DFT results

Crystal	Symmetry	System	Method	Remark	Result	experimental value
tetragonal SnHfSi2O8	I-4m2, No. 119	-	PBEsol	-	hole mass (harmonic mean over directions) 2.275 m_e	-
PbSrTi2O6	P4mm	+3% uniaxial strain along [110]	WC	doubtful	hole mass (harmonic mean over directions) 1.465 m_e	-
Ga4AlAs5	I-4	-	PBEsol	-	hole mass (harmonic mean over directions) 0.105 m_e	-
Al5P3As2	I-4m2	-	LDA	-	hole mass (harmonic mean over directions) 0.299 m_e; shear modulus (Hill average) 46.66 GPa; Young's modulus (Hill average) 117.8 GPa; elastic constant C11 154.6 GPa; elastic constant C12 32.84 GPa	-
cristobalite-type AlPO4	I-4, No. 82	-	BLYP	-	hole mass (harmonic mean over directions) 3.270 m_e; shear modulus (Hill average) 24.79 GPa; Young's modulus (Hill average) 54.70 GPa; elastic constant C11 73.04 GPa; elastic constant C12 -27.40 GPa	AlPO4 (berlinite, P3121): shear modulus = 33 GPa (single crystal, 298 K, isotropic average)
GaAl2N3	P3m1	+3% uniaxial strain along [0001]	LDA	doubtful	hole mass (harmonic mean over directions) 0.564 m_e	-
tetragonal ordered Ba0.8Sr0.2O	I4/mmm, No. 139	-	WC	-	hole mass (harmonic mean over directions) 0.927 m_e	-
Pb2ZrTiO6	Amm2	-1% uniaxial strain along [100]	LDA	doubtful	hole mass (harmonic mean over directions) 0.531 m_e	-
orthorhombic Al3PAs2	Imm2, No. 44	uniaxially strained by -0.5% along [010]	PBE+D3	-	hole mass (harmonic mean over directions) 0.274 m_e	-
tetragonal Hf2CaPbO6	P4/mmm, No. 123	-	PBE	doubtful	hole mass (harmonic mean over directions) 0.531 m_e	-
B2AlP2As	P3m1	-	PBE	-	hole mass (harmonic mean over directions) 0.337 m_e; shear modulus (Hill average) 83.48 GPa; Young's modulus (Hill average) 200.2 GPa; elastic constant C11 224.3 GPa; elastic constant C12 44.57 GPa	-
monoclinic SnGeSi2O8	C2, No. 5	-	PBEsol	-	hole mass (harmonic mean over directions) 3.518 m_e	-